* Na4MnN2S (P4/mmm), at 4.5 GPa: DFT (r2SCAN) lattice constant a 3.669 Å, lattice constant c 8.382 Å, density 3.046 g/cm³, mean distance to the nearest neighbour 2.221 Å, shortest distance from Na to its first shell of neighbours 2.351 Å, longest distance from Na to its first shell of neighbours 2.422 Å